## Si: the Si(001) surface with 1 N, 3 P and 2 H added, and 3 Si removed, structure f4617f
r²SCAN results
energy from the start: -0.42 eV